[r2SCAN-D4//ωB97X-D3(BJ)] reactant adduct in the vapor-phase protolysis step Rh(CH2CHCH2)(CO)2 + PH3 → Rh(PH2)(CO)2 + CH3CHCH2, singlet state (remark: not checked against measurements): enthalpy minus the summed enthalpies of the isolated reactants, all at 298 K = -48.8 kJ/mol
[r2SCAN-D4//rev-vdW-DF2] sublimation Fe2(hmds)2(NHtBu)2(s) → Fe2(hmds)2(NHtBu)2(g), molecular crystal, SG P21/c, 2 f.u./primitive cell, disordered structure treated as ordered (remark: the same calculation in rev-vdW-DF2 missed its lab check on differences between like compounds; the crystal's bond lengths may be wrong, to judge by measurements): E_sub (no ZPE or thermal corrections) = 126.2 kJ/mol, sublimation enthalpy at 298 K from the static energy with a −2RT correction = 121.2 kJ/mol, D4 term of the sublimation energy excluding zero-point and thermal effects = 96.2 kJ/mol
[r2SCAN+rVV10] vitreous GeSe, reaction Ge-Ge + NH3 → Ge-NH2 + H-Ge of one molecule with one Ge-Ge bond, at one 2.5 Å bond picked for a low transition state and for a low product, with the attacked Ge bonded to 3 Se and 1 Ge, and the leaving Ge to 4 Ge at angles of 82°, 107° and 112° to the bond, at the transition state (remark: a learned potential made the glass): imaginary-mode wavenumber with the rest of the host held rigid = 653 cm-1, Ge···Ge separation between the attacked centre and the departing atom = 3.65 angstrom, distance between the attacked Ge and the N of the molecule = 1.84 angstrom, r(N_mol···H_transferred) = 1.53 angstrom, Ge···H distance (leaving atom to transferred atom) = 1.64 angstrom
[PW6B95-D3(BJ)//ωB97X-D3(BJ)] gas-phase formation of Zn(NH2)2 and C2H6 from Zn(C2H5)(NH2) and NH3 by protonolysis (remark: the same calculation in ωB97M-V missed its lab check on activation energies): enthalpic barrier at 298 K from infinitely separated reactants along the singlet reaction path = 107.1 kJ/mol